crystal	symmetry	system	method	remark	energy of formation [eV per atom]	experiment
Ti₃CrB₄	R3̄m, no. 166	-	RPA@r2SCAN	doubtful: it includes the strain energy of another functional's geometry	-0.29	-
V₂Pt₆B	Fm3̄m, no. 225	-	WC	doubtful: it includes the strain energy of another functional's geometry	-0.32	-
Sr4Au2O	P21/m	-	MS-B86bl	doubtful: it includes the strain energy of another functional's geometry	-1.12	-
ScInSeTe₂	R3̄m, no. 166	-	HSE06+D3(BJ)	doubtful: it includes the strain energy of another functional's geometry	-0.96	-
Nb3Hf3GeSi2	P-62m	-	DFT-PBEsol	-	-0.53	-
Cd₃Hg₃S₂Te₄	P3m1, no. 156	-	PET-OMat-S (machine-learned potential)	-	-0.30	-
TaIrCo₂	Amm2, no. 38	-	DFT-PBEsol	-	-0.36	-
antiperovskite Li₃SeH	-	-	DFT-PBEsol	-	-0.93	-
Bi₂O₃ (bismuth(III) oxide)	R3m, no. 160	-	MACE-MPA-0 (machine-learned potential)	doubtful: it includes the strain energy of another functional's geometry	-1.26	Bi2O3 (P21/c): formation enthalpy -578 kJ/mol (298 K)
Pt5CuAl4	P4/mmm	-	BEEF-vdW	-	-0.82	-
Mo₂RuNiSi₂	F4̄3m, no. 216	-	MACE-MPA-0 (machine-learned potential)	-	-0.08	-
FeV₂InN	P4/mmm, no. 123	-	PET-OMat-S (machine-learned potential)	-	-0.37	-
SrVSbO₆	P1̄, no. 2	67% unlike-species pairs, P1̄ ordering	DFT-r2SCAN	-	-2.39	-
RbScHf₂O₆	P4/mmm, no. 123	-	MACE-MPA-0 (machine-learned potential)	-	-3.17	-
Fe₃Co₃Pt₂	Pmm2, no. 25	-	DFT-HSE06	doubtful: it includes the strain energy of another functional's geometry	-0.30	-
NaCN (sodium cyanide)	R3m, no. 160	-	DFT-PBEsol	-	-0.05	NaCN (Fm-3m): formation enthalpy -87.5 kJ/mol (298 K)